Simulation summary

formula  symmetry  system  theory  remark  electron effective mass m* [m_e]
strontium zirconium tin oxide (Sr2ZrSnO6)  I4/m, #87  -  PBEsol  -  0.50
tungsten molybdenum telluride (W3MoTe8)  P-6m2, #187  -1.2% [11-20] uniaxial strain  rev-vdW-DF2  doubtful  0.46
CaHfO2F2  R3m, #160  -  PBEsol  -  1.64
Li2NbBiO6  R3  -  PBE  -  0.66